Computed values

Within ωB97M-V//r2SCAN+rVV10, the reaction La(CH3)2* + Cl* + CH4(g) → La(CH3)3* + HCl(g) at a top La atom (originally bonded to 8 Cl) on (101̄0) LaCl₃ (1.96 nm² slab cell) (remark: not checked against measurements) is found to have a reaction energy of ligand uptake of 3.45 eV. the reaction cyclo[CH(SiH3)CHCHCHCH]* → cyclo[CH(SiH2)CHCHCHCH]* + H* on Si-terminated C49-TiSi2(021) (axes a < c < b) was studied in optB88-vdW//rev-vdW-DF2 (remark: the same calculation in rev-vdW-DF2 missed its lab check), where its forward activation barrier from the adsorbed reactant equals 0.33 eV and its E_a,app (from the gas-phase reactant) equals -1.16 eV.